Simulation summary

LiPbAt3 (P3m1)
functional: r2SCAN+rVV10
V/N: 41.2 A^3/atom

Li2B3C13 (P-6m2)
functional: DFT (r2SCAN)
V/N: 9.5 A^3/atom